{"formula": "Ca4GaIn2", "sg": "R-3m", "xc": "DFT-r2SCAN", "interband imaginary permittivity ε″ at 3 eV": 6.2, "interband imaginary permittivity ε″ at 5 eV": 4.1}
{"formula": "Mo2P3", "sg": "P-6m2", "xc": "DFT-r2SCAN", "real part of the dielectric function at 633 nm": 12, "absorptive part ε_2 of the complex permittivity for 633 nm light": 15}
{"formula": "F6InK3", "sg": "Pn-3", "xc": "DFT-HSE06", "calculated minimum direct band gap [eV]": 7.76, "calculated E_gap with SO coupling [eV]": 7.58}
{"formula": "AgIn2", "sg": "I41/amd", "xc": "DFT-r2SCAN", "spectral reflectance R(λ) at 450 nm [%]": 79, "spectral reflectance R(λ) at 550 nm [%]": 82, "spectral reflectance R(λ) at 633 nm [%]": 84, "spectral reflectance R(λ) at 650 nm [%]": 84}
{"formula": "La2MoO6Zn", "sg": "P-1", "xc": "r²SCAN+U", "m*_h (7° off [01−1]) [m_0]": 3.3, "effective mass of holes at 21° to the bc-plane normal [m_0]": 8.9, "m*_h (3° off [111]) [m_0]": 30}
{"formula": "Ca3Cu7Mg2", "sg": "R-3m", "xc": "DFT-r2SCAN", "partial DOS of Ca 3d states at E_F per eV and Ca atom": 0.64, "partial DOS of Cu 3d states at E_F per eV and Cu atom": 0.10}
{"formula": "Ag2AuGa", "sg": "Pnma", "xc": "DFT-r2SCAN", "average imaginary part of the interband relative permittivity (800–2500 nm)": 52}
{"formula": "KRbSe3", "sg": "Cmc21", "xc": "r²SCAN+rVV10", "Se–Se nearest-neighbor distance [Å]": 2.39, "d_NN(K–Se) [Å]": 3.26, "d_NN(Rb–Se) [Å]": 3.44}
{"formula": "CuInNpSe3", "sg": "Cmcm", "xc": "r²SCAN+rVV10", "b-axis hole effective mass [m_0]": 0.53, "effective hole mass parallel to a [m_0]": 0.80, "c-axis hole effective mass [m_0]": 1.2}
{"formula": "Al2PtSr", "sg": "Cmcm", "xc": "DFT-r2SCAN", "unscreened intraband plasma energy [eV]": 4.28, "smallest principal value of unscreened ħω_p [eV]": 3.37, "energy of the lowest-lying plasmon [eV]": 12.97, "plasmonic FOM (−Re ε/Im ε) at 633 nm": 0.50, "solar-weighted absorptance of an optically thick sample [%]": 42, "daylight transmittance of a 10 nm film [%]": 42}
{"formula": "AsBaBiCdSr", "sg": "Cmc21", "xc": "DFT-HSE06", "calculated energy band gap [eV]": 0.6}
{"formula": "NbCoPd", "sg": "Cmcm", "xc": "DFT-r2SCAN", "d_NN(Nb–Co) [Å]": 2.55, "d_NN(Co–Pd) [Å]": 2.68}
{"formula": "C14Cl4F6N4", "sg": "P-1", "xc": "DFT-HSE06", "calculated energy band gap [eV]": 2.7}
{"formula": "Zr2Fe3Si", "sg": "P63/mmc", "xc": "DFT-r2SCAN", "worst-axis resistivity scaling figure of merit ρ_0 × λ [×10⁻¹⁶ Ω m²]": 32.2, "degree of spin polarization of the current [%]": 30}
{"formula": "CuLaS2SeSr", "sg": "Cmcm", "xc": "DFT-HSE06", "calculated energy band gap [eV]": 2.2}
{"formula": "F4Li2OV", "sg": "Cc", "xc": "r²SCAN+U", "electron effective mass m* [m_0]": 3.10}
{"formula": "ordered HfPdCuIn0.5Al0.5", "sg": "P-4m2", "xc": "DFT-r2SCAN", "real part of the dielectric function at 633 nm": -3.6, "absorptive part ε_2 of the complex permittivity for 633 nm light": 14}
{"formula": "NpO6SrTm", "sg": "P-31c", "xc": "DFT-r2SCAN", "density-of-states mass of conduction electrons [m_0]": 32, "effective DOS N_c (T = 300 K) [per cm³]": 4.6e+21, "E_CB2 − E_CB1 [eV]": 0.00, "hole effective mass [m_0]": 4.9, "hole DOS effective mass [m_0]": 7.6, "hole effective density of states (Nv) at room temperature [per cm³]": 5.3e+20}
{"formula": "Cu5Pt6W", "sg": "Cmmm", "xc": "DFT-r2SCAN", "interband imaginary permittivity ε″ at 0.5 eV": 66, "interband imaginary permittivity ε″ at 0.75 eV": 49, "interband imaginary permittivity ε″ at 1 eV": 44, "interband imaginary permittivity ε″ at 1.25 eV": 45, "interband imaginary permittivity ε″ at 1.5 eV": 42, "interband imaginary permittivity ε″ at 2 eV": 34}
{"formula": "CoSi", "sg": "Pnma", "xc": "DFT-r2SCAN", "44 component of the elastic stiffness tensor in Voigt notation [GPa]": 145, "55 component of the elastic stiffness tensor in Voigt notation [GPa]": 178, "66 component of the elastic stiffness tensor in Voigt notation [GPa]": 166}
{"formula": "Ge2LaMgRh", "sg": "I-4m2", "xc": "DFT-r2SCAN", "Drude plasma energy ħΩ_p [eV]": 3.30, "Fermi-surface rms average of v_F [×10⁵ m/s]": 4.86, "bulk resistivity × electron mean free path [×10⁻¹⁶ Ω m²]": 22.4, "minimum plasma energy ħω_p [eV]": 3.16, "ħω_p (max) [eV]": 3.37, "resistivity × MFP along the best axis [×10⁻¹⁶ Ω m²]": 22.3}
{"formula": "HfIr2LaTa", "sg": "I-4m2", "xc": "DFT-r2SCAN", "G [GPa]": 48.6, "modulus of elasticity [GPa]": 132, "Poisson's ratio σ": 0.36, "calculated density [g/cm^3]": 13.5, "B [GPa]": 151, "Ranganathan–Ostoja-Starzewski anisotropy index": 0.43}
{"formula": "Cu3Hf4Rh", "sg": "Pmmm", "xc": "DFT-r2SCAN", "mean atomic volume [Å^3/atom]": 17}
{"formula": "B2BiLiO6", "sg": "R-3", "xc": "r²SCAN shifted to the HSE06 gap", "direct-transition absorption onset at α = 1 × 10⁴ cm⁻¹ [eV]": 3.52, "calculated offset of the absorption onset above the band gap [eV]": 0.34, "direct-transition absorption onset at α = 10 × 10⁴ cm⁻¹ [eV]": 3.77, "direct absorption coefficient at 589 nm [per μm]": 0.00, "theoretical maximum power conversion efficiency of a 0.5 μm thick solar cell from direct absorption [%]": 1.0}